Simulation summary

DFT-HSE06 gives a (110) surface slab of NbWMo (film thickness ca. 8 Å, Miller–Bravais indices {10-10} in the hexagonal parent, Ta substitution at the outermost W positions) an electronic DOS in a window of about ±0.2 eV centered on the Fermi energy of 0.731 states/eV per atom.

HISS predicts that Mo₃MnAl₂C₂ [P3m1, No. 156] has an electronic DOS in a window of about ±0.2 eV centered on the Fermi energy of 0.300 states/eV per atom, a spin polarisation near the Fermi level of 20.45 % and a largest local magnetic moment (spin contribution) of 3.121 Bohr magnetons.

DFT-r2SCAN gives RuRhAlSi [F-43m, No. 216] an electronic DOS in a window of about ±0.2 eV centered on the Fermi energy of 0.297 states/eV per atom and an average electron speed at the Fermi level of 3.937 10⁵ m/s.

DFT-HSE06 gives Ta₂Nb [I4/mmm, No. 139] an electronic DOS in a window of about ±0.2 eV centered on the Fermi energy of 1.169 states/eV per atom and an average electron speed at the Fermi level of 5.651 10⁵ m/s.

DFT-r2SCAN gives the (10-10) facet of Sc₃ZnGa₃Ge₂ [P-62m, No. 189] (11.8 Å thick film) an electronic DOS in a window of about ±0.2 eV centered on the Fermi energy of 0.400 states/eV per atom.

DFT-PBEsol gives the (110) surface of Sc3Ir2Zn [P4/mmm] (4.5 Å film) (remark: doubtful) an electronic DOS in a window of about ±0.2 eV centered on the Fermi energy of 0.562 states/eV per atom.

r²SCAN+D3(BJ)-ATM predicts that MgCu₂In [P6₃/mmc, No. 194] has an electronic DOS in a window of about ±0.2 eV centered on the Fermi energy of 0.274 states/eV per atom.

DFT-r2SCAN gives the (10-10) surface of Mg2Pd3Sn [P-3m1] (15.6 Å film) an electronic DOS in a window of about ±0.2 eV centered on the Fermi energy of 0.366 states/eV per atom.

DFT-PBEsol predicts that LaVNiP₂ [I-4m2, No. 119] has an electronic DOS in a window of about ±0.2 eV centered on the Fermi energy of 0.850 states/eV per atom, a spin polarisation near the Fermi level of 2.48 %, a Voigt–Reuss–Hill shear modulus of 51.72 GPa, a VRH Young's modulus of 133.8 GPa, a C11 of 201.1 GPa and a C12 of 80.69 GPa.

BEEF-vdW predicts that the (101) surface of Nb2Pd [I4/mcm] (4.0 Å film) has an electronic DOS in a window of about ±0.2 eV centered on the Fermi energy of 0.934 states/eV per atom.

DFT-r2SCAN predicts that the (110) facet of MgScCu₂ [Fm-3m, No. 225] (6.7 Å thick film) has an electronic DOS in a window of about ±0.2 eV centered on the Fermi energy of 0.647 states/eV per atom.

DFT-r2SCAN gives the (100) surface of YScAg4 [Cmmm] (7.6 Å film) an electronic DOS in a window of about ±0.2 eV centered on the Fermi energy of 0.727 states/eV per atom.

DFT-r2SCAN predicts that the (001) facet of Cr₂Hf₂C₃ [C2/m, No. 12] (14.5 Å thick film) (remark: doubtful) has an electronic DOS in a window of about ±0.2 eV centered on the Fermi energy of 0.325 states/eV per atom, a spin polarisation near the Fermi level of 8.02 % and a largest local magnetic moment (spin contribution) of 2.210 Bohr magnetons.

MS1 predicts that ZrTiSn [P-62m] has an electronic DOS in a window of about ±0.2 eV centered on the Fermi energy of 0.637 states/eV per atom.

DFT-HSE06 predicts that Hf₂NbC₃ [P-3m1, No. 164] has an electronic DOS in a window of about ±0.2 eV centered on the Fermi energy of 0.205 states/eV per atom.

DFT-HSE06 predicts that the (110) facet of Sc₃MnNi₂ [P4/mmm, No. 123] (8.8 Å thick film) has an electronic DOS in a window of about ±0.2 eV centered on the Fermi energy of 0.497 states/eV per atom, a spin polarisation near the Fermi level of 13.71 % and a largest local magnetic moment (spin contribution) of 4.161 Bohr magnetons.

DFT-HSE06 gives the (010) facet of Rh₅Cu [C2/m, No. 12] (3.8 Å thick film) an electronic DOS in a window of about ±0.2 eV centered on the Fermi energy of 1.042 states/eV per atom.

DFT (LDA) gives CoAg₂Al₂ [R3m, No. 160] an electronic DOS in a window of about ±0.2 eV centered on the Fermi energy of 0.652 states/eV per atom, a spin polarisation near the Fermi level of -41.86 % and a largest local magnetic moment (spin contribution) of 1.273 Bohr magnetons.

MVS predicts that the (110) facet of CaYS₂ [P4/mmm, No. 123] (5.5 Å thick film) has an electronic DOS in a window of about ±0.2 eV centered on the Fermi energy of 0.332 states/eV per atom.

PBEsol+D3 gives the (100) facet of Ag₂Sn [I4/mmm, No. 139] (3.6 Å thick film) (remark: doubtful) an electronic DOS in a window of about ±0.2 eV centered on the Fermi energy of 0.627 states/eV per atom.

DFT-PBEsol predicts that the (10-10) facet of silver(I) fluoride [P6₃/mmc, No. 194] (5.3 Å thick film) has an electronic DOS in a window of about ±0.2 eV centered on the Fermi energy of 0.234 states/eV per atom.

DFT-HSE06 predicts that the (100) facet of LaPt₂Ge [Pnma, No. 62] (7.6 Å thick film) has an electronic DOS in a window of about ±0.2 eV centered on the Fermi energy of 0.492 states/eV per atom.

r²SCAN+rVV10 gives a sheet of AgC2S2O6F6 [P-1] (2 layers) an electronic DOS in a window of about ±0.2 eV centered on the Fermi energy of 0.130 states/eV per atom.

HISS predicts that the (110) facet of HfPd₄Zn₅ [P4/mmm, No. 123] (6.5 Å thick film) (remark: doubtful) has an electronic DOS in a window of about ±0.2 eV centered on the Fermi energy of 0.297 states/eV per atom.